* initially bare bixbyite In2O3(111), after replacing 6.8 O per nm² by S, surface unit cell of 1.78 nm²: r2SCAN+rVV10 (remark: from a provisional projection) arithmetic mean of the S-In ICOHP over added S atoms bonded to 3 In -4.27 eV, average S–In ICOBI of added S atoms coordinated to 3 In 0.66